DFT results

With r²SCAN+rVV10, we obtain for F8H4O2P4 (space group C2, no. 5) a formation energy from the elements of -1.85 eV/atom. Calculations on Cd2I6Sr (space group P-3m1, no. 164) with r²SCAN yield a net spin moment of 0.00 μB per atom.